First-principles data

| Formula | Space group | System | Functional | Remark | K$_0$ [GPa] | expt. |
|---|---|---|---|---|---|---|
| InTlF$_6$ | R$\bar{3}$, rhombohedral | - | SevenNet-0 (machine-learned potential) | - | 19 | - |
| Ti3Ni4 | I4/mmm | on the lattice of Ti3Pd4 | EAM (force field) | - | 70 | - |
| In$_6$AsS$_4$ | Cmcm, orthorhombic | - | SevenNet-l3i5 (machine-learned potential) | - | 21 | - |
| ZnGeF6 | P-31c | - | SevenNet-0 (machine-learned potential) | - | 38 | - |
| ordered AlSb$_{0.875}$As$_{0.125}$ | Fmm2, orthorhombic | - | GGA-PBEsol | - | 56 | - |
| InNb$_2$Ti | P4$_2$/mmc, tetragonal | - | GGA-PBEsol | - | 150 | - |
| Ni$_5$Co$_2$W$_5$ | C2/m, monoclinic | - | PET-OMat-S (machine-learned potential) | - | 243 | - |
| cubic pyrochlore Ta$_2$Ca$_2$O$_7$ | - | - | r2SCAN meta-GGA | - | 165 | - |
| Sc$_3$MgSe | Cmcm, orthorhombic | - | SevenNet-l3i5 (machine-learned potential) | doubtful: it relaxed to a cell whose proportions differ from the given one's by over 8% | 73 | - |
| GaMg$_2$SbN$_4$ | Pmn2$_1$, orthorhombic | - | PET-MAD-S 1.6 (machine-learned potential) | - | 136 | - |
| YGaIn$_2$N$_4$ | Amm2, orthorhombic | - | PET-OMat-S (machine-learned potential) | - | 117 | - |
| bcc Fe | Im$\bar{3}$m, cubic | - | EAM (force field) | - | 166 | bulk modulus = 160 GPa (bcc) |